Calculated properties

At the PBEsol level, Ga2B3P5 in Imm2 shows a Debye temperature (elastic) of 673.5 K. At the HISS level, CaYIr2Ga in Imm2 shows a Debye temperature (elastic) of 274.5 K.